Computed values

HSE06@PBE predicts that ordered Al0.5Ga0.5N (No. 156) has a theoretical maximum gap around the Fermi energy of 4.406 eV and a theoretical HOMO-LUMO gap of 4.406 eV.
HSEsol predicts that ScInAl2O6 (R3) has a theoretical maximum gap around the Fermi energy of 4.960 eV and a theoretical HOMO-LUMO gap of 4.960 eV.